When rock salt GaN with Mg on 25% of the cation sites and Mo on 8.33% of the cation sites (stress-free, one quasi-random Ga32Mg12Mo4N48 cell) is calculated with DFT (PBEsol) (remark: not checked against measurements), the lattice constant a is 4.274 Å. We ran r2SCAN meta-GGA on cubic lithium fluoride (Fm-3m, cubic) and found that its lattice constant a is 3.989 Å. In experiments on LiF (Fm-3m), a = 4.02 Å (sodium chloride structure, 298 K). We ran r²SCAN+rVV10 on B3-type AlN with cation-site occupancies of 8.33% Sr and 8.33% Hf (fully relaxed, single Al40Sr4Hf4N48 SQS) (remark: not checked against measurements) and found that its lattice constant a is 4.500 Å. We ran DFT (PBEsol) on zinc blende AlN with C on 2.08% of the anion sites and O on 2.08% of the anion sites (Al48CN46O supercell, cell shape and volume relaxed to zero stress) (remark: not checked against measurements) and found that its lattice constant a is 4.381 Å. We ran DFT (PBEsol) on GaN in the flat-layer P6_3/mmc-type hexagonal structure (planarity imposed), with Ca on 16.7% and Ti on 16.7% of cation sites (εxx = εyy = 0% referred to the wurtzite phase's (0001) plane, one SQS realization, Ga32Ca8Ti8N48) (remark: not checked against measurements) and found that its lattice constant a is 3.300 Å and its lattice constant c is 4.890 Å. We ran r2SCAN meta-GGA on layered hexagonal ZnS doped with 4.17 cat% Ca, held flat (fully relaxed, single Zn46Ca2S48 SQS) (remark: not checked against measurements) and found that its lattice constant a is 3.957 Å and its lattice constant c is 5.995 Å. We ran r2SCAN meta-GGA on layered hexagonal (held flat) AlN with Ga on 8.33% of the cation sites and Lu on 8.33% of the cation sites (stress-free, one quasi-random Al40Ga4Lu4N48 cell) (remark: not checked against measurements) and found that its lattice constant a is 3.350 Å and its lattice constant c is 4.251 Å. We ran r2SCAN meta-GGA on B3-type Al0.67Sc0.33N with cation-site occupancies of 4.17% Ca and 4.17% Ti (fully relaxed, single Al28Sc16Ti2Ca2N48 SQS) (remark: not checked against measurements) and found that its lattice constant a is 4.581 Å. We ran DFT (PBEsol) on a rutile TiO2 supercell (16 formula units) with 1 Er and 1 Ta substituting for Ti atoms (lowest-energy configuration in the search, zero-stress geometry, symmetry Cm, a ≤ b along the parent rutile axes) (remark: not checked against measurements; the rutile cell can't hold a distortion that may lower it) and found that its lattice constant a is 4.630 Å, its lattice constant b is 4.630 Å, its lattice constant c is 2.984 Å, its volume per formula unit is 31.99 Å³ and its largest deviation of a cell angle from 90° is 0.4 degrees. We ran r2SCAN meta-GGA on rock salt AlN with Ga on 8.33% of the cation sites and La on 8.33% of the cation sites (stress-free, one quasi-random Al40Ga4La4N48 cell) (remark: not checked against measurements) and found that its lattice constant a is 4.220 Å. When a perovskite SrZrO3 supercell of 8 formula units with 1 Zr replaced by Mg and 1 O removed (lowest-energy config. found, stress = 0, SG P1, pseudocubic a ≤ b ≤ c) is calculated with DFT (PBEsol) (remark: not checked against measurements), the lattice constant a is 4.078 Å, the lattice constant b is 4.079 Å, the lattice constant c is 4.083 Å, the volume per formula unit is 67.92 Å³, the mean bond angle at the anions that join octahedra is 155.7 degrees and the largest deviation of a cell angle from 90° is 0.4 degrees.